With r2SCAN, we obtain for Ta2CoNiB2 [Pmc21] (partner: Cu(111)) a work of adhesion at the interface with Cu(111) calculated with the r2SCAN functional of 3.53 J/m² and an adhesion-to-cohesion ratio for contact with copper (111) at the r²SCAN level of 1.13.

Calculations on NaTa6C6F2 [P-4m2] (partner: Cu(111)) with r2SCAN yield a work of adhesion at the interface with Cu(111) calculated with the r2SCAN functional of 0.28 J/m², an adhesion-to-cohesion ratio for contact with copper (111) at the r²SCAN level of 0.09 and a r2SCAN interface energy with Cu(111) of 1.35 J/m².

With r2SCAN, we obtain for Ta3WNiSi [Cmm2, no. 35] (partner: Cu(111)) a work of adhesion at the interface with Cu(111) calculated with the r2SCAN functional of 4.18 J/m² and an adhesion-to-cohesion ratio for contact with copper (111) at the r²SCAN level of 1.33.

With r2SCAN, we obtain for Ti5Re2B6 [Cmmm, no. 65] (partner: Cu(111)) a work of adhesion at the interface with Cu(111) calculated with the r2SCAN functional of 3.58 J/m² and an adhesion-to-cohesion ratio for contact with copper (111) at the r²SCAN level of 1.14.

With r2SCAN, we obtain for Ta4NiP [I422] (partner: Cu(111)) a work of adhesion at the interface with Cu(111) calculated with the r2SCAN functional of 4.15 J/m² and an adhesion-to-cohesion ratio for contact with copper (111) at the r²SCAN level of 1.32.

With r2SCAN, we obtain for Ti8VReOs2B12 [Pmmm, no. 47] (partner: Cu(111), face: (0 0 1)) a work of adhesion at the interface with Cu(111) calculated with the r2SCAN functional of 3.64 J/m² and an adhesion-to-cohesion ratio for contact with copper (111) at the r²SCAN level of 1.16.